Computed values

When the (110) face of CsCl-type GaRh (d_slab = 4.2 Å) is calculated with DFT-r2SCAN, the surface energy γ is 1.60 J m-2.

We ran optB88-vdW on the (10-11) face of Co₄Rh (R-3m) (d_slab = 8.8 Å) (remark: doubtful: it includes the strain energy of another functional's geometry) and found that its surface energy γ is 2.73 J m-2.

When the (10-10) face of InGeBr₃ (R-3) (d_slab = 8.4 Å) is calculated with DFT-HSE06 (remark: doubtful: it includes the strain energy of another functional's geometry), the surface energy γ is 0.00 J m-2.

When the (10-11) surface of hcp Ru (P63/mmc) (4.1 Å film) is calculated with PET-OMat-S (machine-learned potential), the surface energy γ is 2.76 J m-2.

When the (001) face of AuTa₈ (I4/mmm) (d_slab = 5.1 Å) is calculated with DFT-PBEsol, the surface energy γ is 2.96 J m-2.

When the (0001) surface of Mg2PdAl (P63/mmc) (4.3 Å film) is calculated with PET-MAD-S 1.6 (machine-learned potential), the surface energy γ is 0.89 J m-2.

When the (110) face of B3 lithium chloride (d_slab = 11.5 Å) is calculated with DFT-PBEsol, the surface energy γ is 0.24 J m-2.

When the (010) face of PtIr₅Sc₆ (Cmmm) (d_slab = 13.3 Å) is calculated with DFT-HSE06 (remark: doubtful: it includes the strain energy of another functional's geometry), the surface energy γ is 2.20 J m-2.

We ran PET-MAD-S 1.6 (machine-learned potential) on the (010) surface of La2RhSn4 (Amm2) (9.2 Å film) and found that its surface energy γ is 1.04 J m-2.

We ran DFT-r2SCAN on the (110) face of AlAgAuY (F-43m) (d_slab = 9.5 Å) and found that its surface energy γ is 0.94 J m-2.

When the (110) surface of LaY3Ag2 (P4/mmm) (10.1 Å film) is calculated with DFT-PBEsol, the surface energy γ is 1.00 J m-2.

When the (100) face of PtWNb₆ (I4/mmm) (d_slab = 4.6 Å) is calculated with SOGGA (remark: doubtful: it includes the strain energy of another functional's geometry), the surface energy γ is 2.63 J m-2.

We ran DFT-PBEsol on the (10-10) face of lanthanum indate (P6₃/mmc) (d_slab = 13.2 Å) and found that its surface energy γ is 0.75 J m-2.

When the (100) face of ZnHgSeTe (Pmn2₁) (d_slab = 8.5 Å) is calculated with optPBE-vdW (remark: doubtful: it includes the strain energy of another functional's geometry), the surface energy γ is 0.25 J m-2.

We ran DFT-r2SCAN on the (101) surface of Pd5Ag (P4/mmm) (10.7 Å film) and found that its surface energy γ is 1.60 J m-2.

We ran HSE12s on the (110) face of MoZr₂Mg (P4/mmm) (d_slab = 9.6 Å) (remark: doubtful: it includes the strain energy of another functional's geometry) and found that its surface energy γ is 1.81 J m-2.

We ran DFT-PBEsol on the (010) face of Rh₆VMg₅ (Cmmm) (d_slab = 6.5 Å) and found that its surface energy γ is 1.58 J m-2.

When the (11-20) surface of PdAuSnBi (P3m1) (6.4 Å film) is calculated with SCAN+rVV10 (remark: doubtful: it includes the strain energy of another functional's geometry), the surface energy γ is 0.93 J m-2.

When the (110) face of InPdPtCa (F-43m) (d_slab = 4.7 Å) is calculated with DFT-HSE06 (remark: doubtful: it includes the strain energy of another functional's geometry), the surface energy γ is 0.55 J m-2.

When the (100) face of CuAg₄ (C2/m) (d_slab = 9.4 Å) is calculated with DFT-r2SCAN, the surface energy γ is 1.15 J m-2.

We ran HSE12s on the (010) face of Au₄HfSc (C2/m) (d_slab = 8.8 Å) (remark: doubtful: it includes the strain energy of another functional's geometry) and found that its surface energy γ is 1.91 J m-2.

We ran PET-OMat-S (machine-learned potential) on the (110) face of GaAu₃Mg₄ (P4/mmm) (d_slab = 6.9 Å) and found that its surface energy γ is 0.73 J m-2.

We ran DFT-r2SCAN on the (010) face of Hf₃Sc₂YN₆ (C2/m) (d_slab = 14.4 Å) and found that its surface energy γ is 3.13 J m-2.

When the (001) face of lanthanum cobaltite (Pnma) (d_slab = 5.4 Å) is calculated with DFT-HSE06 (remark: doubtful: it includes the strain energy of another functional's geometry), the surface energy γ is 1.38 J m-2.

When the (100) face of BiCaO₂I (I4mm) (d_slab = 8.0 Å) is calculated with HISS+SOC (remark: doubtful: it includes the strain energy of another functional's geometry), the surface energy γ is 0.49 J m-2.

When the (010) surface of MnRhP (Pnma) (5.4 Å film) is calculated with DFT-HSE06 (remark: doubtful: it includes the strain energy of another functional's geometry), the surface energy γ is 1.65 J m-2.

We ran DFT (LDA) on the (110) face of Mo₅WNb₄ (P4/mmm) (d_slab = 4.5 Å) (remark: doubtful: it includes the strain energy of another functional's geometry) and found that its surface energy γ is 3.14 J m-2.

When the (110) face of aluminum antimonide (P4₂/mnm) (d_slab = 13.3 Å) is calculated with SOGGA (remark: doubtful: it includes the strain energy of another functional's geometry), the surface energy γ is 0.67 J m-2.

We ran LDA (VWN) on the (10-10) face of In₃Au₂IrY₃ (P-62m) (d_slab = 19.8 Å) (remark: doubtful: it includes the strain energy of another functional's geometry) and found that its surface energy γ is 1.46 J m-2.

We ran DFT-PBEsol on the (110) face of Ag₃AuMg (Cmcm) (d_slab = 7.9 Å) and found that its surface energy γ is 1.26 J m-2.

We ran DFT-PBEsol on the (010) surface of IrSn4 (Ccce) (5.7 Å film) and found that its surface energy γ is 0.62 J m-2.

When the (100) face of Cu₂Ag₅ (C2/m) (d_slab = 14.2 Å) is calculated with DFT-HSE06 (remark: doubtful: it includes the strain energy of another functional's geometry), the surface energy γ is 1.07 J m-2.